First-principles data

[r2SCAN meta-GGA] amorphous In-Ga-Zn oxide (In:Ga:Zn = 2:1:3), O atom (of a hydroxyl; neighbours Zn at 2.00 Å (which has 4 O), In at 2.14 Å (5 O), In at 2.15 Å (5 O); H at 0.980 Å; 0.98 Å from the defect) at an O vacancy holding two H (charge +2; as one H on metal and a hydroxyl; the missing O was bonded to 1 In and 3 Zn; nearest metals Zn at 1.7 Å, Zn at 2.2 Å, Zn at 2.2 Å, In at 2.5 Å and Zn at 3.0 Å) (remark: not checked against measurements; a learned potential made the glass; without the cell's charged background, about 0.2 eV higher per unit of positive charge; with the core hole its sign may differ): initial-state O 1s core-level binding energy shift relative to the O average in the defect-free film = 1.28 eV, O 1s binding energy shift in the initial-state approximation, relative to the same atom without the defect = 1.61 eV
[r2SCAN meta-GGA] amorphous In-Zn-O with In:Zn = 1:1, O atom (bonded to 1 In and 3 Zn; to 2 In and 2 Zn without the defect; 3.82 Å from the defect) at interstitial H (charge -1; as a hydroxyl; nearest metals Zn at 2.5 Å, Zn at 2.6 Å, Zn at 2.7 Å, In at 2.8 Å and Zn at 3.0 Å) (remark: not checked against measurements; a learned potential made the glass; it may ionize in a larger cell; metals trap two of the electrons, and in HSE06 such forms are almost never as stable as charge +1; includes a lasting rearrangement of the glass; without the cell's charged background, about 0.2 eV higher per unit of positive charge; with the core hole its sign may differ): initial-state O 1s core-level binding energy shift relative to the O average in the defect-free film = -0.42 eV, O 1s binding energy shift in the initial-state approximation, relative to the same atom without the defect = -0.55 eV
[r2SCAN meta-GGA] amorphous In-Zn-O with In:Zn = 1:2, O atom (bonded to 2 In and 3 Zn; 3.07 Å from the defect) at interstitial H (charge +1; as a hydroxyl; nearest metals Zn at 2.5 Å, In at 2.5 Å, In at 2.7 Å, In at 2.7 Å and In at 2.8 Å) (remark: not checked against measurements; a learned potential made the glass; without the cell's charged background, about 0.2 eV higher per unit of positive charge; with the core hole its sign may differ): initial-state O 1s core-level binding energy shift relative to the O average in the defect-free film = 0.08 eV, O 1s binding energy shift in the initial-state approximation, relative to the same atom without the defect = 0.06 eV
[r2SCAN meta-GGA] a-In–Ga–Zn–O with cation ratio In:Ga:Zn = 2:2:1, O atom (bonded to 2 In and 2 Zn; 3.75 Å from the defect) at interstitial H (charge +1; as a hydroxyl; nearest metals Ga at 2.3 Å, Ga at 2.3 Å, Zn at 2.4 Å, Zn at 2.5 Å and In at 2.6 Å) (remark: not checked against measurements; a learned potential made the glass; includes a lasting rearrangement of the glass; without the cell's charged background, about 0.2 eV higher per unit of positive charge; with the core hole its sign may differ): initial-state O 1s core-level binding energy shift relative to the O average in the defect-free film = -0.08 eV, O 1s binding energy shift in the initial-state approximation, relative to the same atom without the defect = 0.43 eV